{"compound": "orthorhombic LiAgO₂", "space_group": "#67", "method": "DFT-r2SCAN", "computed least direct gap [eV]": 1.18}
{"compound": "spinel HgAl₂S₄", "system": "interstitial H atom (Hᵢ)", "method": "the study of a defect (r2SCAN, against HSE06's band edges)", "defect's formation energy in mid-gap, under the growth that favours it [eV]": 1.26}
{"compound": "gold in aluminum at +0.6 GPa and 225 °C", "method": "PBEsol barriers and modes in the five-frequency model", "remark": "positive pressure is hydrostatic tension", "log10 of the solute's D in cm²/s": -13.87}
{"compound": "cubic CsPaO₃(100) surface", "space_group": "#227", "method": "r2SCAN+rVV10", "ionization potential [eV]": 5.36}